Simulation summary

* 2H-molybdenum ditelluride: rev-vdW-DF2 lattice constant a 3.535 angstrom, lattice constant c 14.07 angstrom, crystal density 7.661 g/cm^3, average distance from each atom to its closest neighbor 2.732 angstrom [measured: a = 3.52, c = 13.97 Å (hexagonal), density = 7.78 g/cm³]